Calculated properties

Calculations on tetrakis(dimethylamido)hafnium adsorbed on a full inhibitor layer of 3-hexyne (bound by hexyne + H* → C6H11*; 2.8 per nm²) on wz-CoO(0001) with 5.7 bridging OH nm⁻², as a model of the native oxide on cobalt (1.40 nm² supercell, gas pressure 10 Pa) with transition-state theory on HSE06-D3(BJ)//r²SCAN+rVV10 (remark: not checked against measurements; with estimated vibrations) yield a log10 of the equilibrium fractional coverage by the intact molecule at 250 °C, ignoring reactions of -10.3.
Calculations on the reaction Hf(NMe2)4 → C8H23HfN4* + H* (by C-H scission; Hf(NMe2)4 = tetrakis(dimethylamido)hafnium) at a full inhibitor layer of butylsilane (bound by SiH3(nBu) → SiC4H10* + H2; 6.3 per nm²) on bare (0001) face of ruthenium (1.57 nm² supercell, gas pressure 10 Pa) with transition-state theory on r²SCAN+rVV10 (remark: not checked against measurements; a surface atom is drawn up, over an unknown barrier; from a constrained structure, not a true saddle; the final products' energy is unknown; the inhibitors move aside, over an unknown barrier; the reference layer relaxed to a lower form; with estimated vibrations) yield a log10 of the net rate per site in s⁻¹ at 150 °C, ignoring competing reactions of -84.4, a log10 of the net rate per site in s⁻¹ at 250 °C, ignoring competing reactions of -69.6 and a log10 of the net rate per site in s⁻¹ at 350 °C, ignoring competing reactions of -59.4.